Computed values

CoAu8 (I4/mmm, no. 139)
functional: PET-OMat-S (machine-learned potential)
remark: not the ground state
ΔHf: 0.1 eV atom⁻¹